Computed values

Lu₂ReIr₃ (space group P6₃/mmc) by r²SCAN -> bulk resistivity at room temperature 43.2 μΩ cm
Zr₂Zn₂In (space group Cmmm) by r²SCAN -> bulk resistivity at room temperature 36.6 μΩ cm
CdTi4N3 (space group P63/mmc) by r²SCAN -> bulk resistivity at room temperature 47.6 μΩ cm
V₈GaC₄ (space group P6₃/mmc) by PBEsol -> bulk resistivity at room temperature 34.6 μΩ cm
V₂InC (space group P6₃/mmc) by r²SCAN -> bulk resistivity at room temperature 26.5 μΩ cm
HfZr₂N (space group Cmc2₁) by r²SCAN -> bulk resistivity at room temperature 62.0 μΩ cm
Ta₂Si (ditantalum silicide) (space group I4/mcm) by r²SCAN -> bulk resistivity at room temperature 36.6 μΩ cm [observed: resistivity = 124 μΩ cm (C16)]